Calculated properties

[optB88-vdW//r2SCAN+rVV10] amorphous SiO2 with 4.1 OH per nm², reaction O-H* + HfCl4 → O-HfCl3* + HCl at a full inhibitor layer of 1,2,4-triazole (bound by triazole + OH* → C2H2N3* + H2O; 3.4 per nm²), less one molecule per cell,, 1.45 nm² cell (remark: not checked against measurements; one patch of a glass that a learned potential made; the slab has a lower form): apparent activation energy relative to the separated reactants = -0.92 eV, transition-state energy relative to the adsorbed state = 0.73 eV, transition-state destabilization by the inhibitor (positive if raised), inhibited minus uninhibited surface at their respective best sites = -0.23 eV, adsorbed-product state energy with respect to the isolated reactants = -1.57 eV, overall energy change of reaction from isolated reactants to isolated products = -1.05 eV